alpha-cristobalite SiO2 [P43212], at 7.5 GPa; PBEsol; ΔV/V: -23.57 %
ZnSiN$_2$ [P$\bar{6}$m2, #187], 3 GPa; r2SCAN+D3(BJ); ΔV/V: -2.490 %
GaAlP2 [P3m1], at 2 GPa; r2SCAN; ΔV/V: -2.121 %
SnSi2Ge3 [P3m1], at 3 GPa; PBEsol; ΔV/V: -3.986 %
chalcopyrite AgAlSe$_2$, 3 GPa; PBE; ΔV/V: -4.909 %
berlinite AlPO$_4$ [P3$_2$21, #154], 10 GPa; PBE; ΔV/V: -19.04 %
Pb2Si4CGe5 [P3m1], at 3 GPa; r2SCAN+rVV10; ΔV/V: -5.079 %
HfNbO4 [P-4m2], at 6 GPa; PBE; ΔV/V: -3.112 %
BaCaTiNbO6 [P4mm], at 15 GPa; PBE; ΔV/V: -7.399 %
FeNi$_5$ [P$\bar{3}$m1, #164], 8 GPa; PBE; ΔV/V: -3.717 %
Ti$_2$CN [R$\bar{3}$m, #166], 7.5 GPa; PBEsol; ΔV/V: -2.474 %
YLuGa$_2$O$_6$ [I$\bar{4}$2m, #121], 5 GPa; PBE; ΔV/V: -2.703 %